Calculated properties

1. AlPO4 (P21), -3% biaxial strain in the (010) plane: GGA-PBE strain energy Es 5.361 meV per atom, ⟨σ∥⟩ (tension positive) -1.697 GPa
2. ordered Sn0.25Si0.75O2 (P3), under biaxial strain of +3% in the (0001) plane, other dimensions fixed: rigid-ion Morse (force field) strain energy Es 14.90 meV per atom, ⟨σ∥⟩ (tension positive) 3.999 GPa